rhombohedral nickel palladium telluride (NiPd3Te6) (space group No. 160) by GGA-PBEsol => enthalpy of formation -0.31 eV per atom